ordered MnRu2Sb0.25As0.75 in Pm-3m, #221; GGA-PBEsol; lattice parameter a 6.012 Å; mass per unit volume 10.51 g/cm^3; mean nearest-neighbour distance 2.573 Å; distance from ruthenium to the closest atom in its first coordination shell 2.543 Å; longest Ru bond length in the first coordination shell 3.075 Å